La3MgO [#221], at 1 GPa by HSE06 => density of states within about 0.2 eV of the Fermi level 0.537 states/eV per atom
Sn2InPd3 [#187], at 3 GPa by PBEsol => density of states within about 0.2 eV of the Fermi level 0.476 states/eV per atom